Simulation summary

1. ZnMn$_2$WO$_6$ (space group R3): r²SCAN+U+rVV10 formation enthalpy -2.04 eV atom⁻¹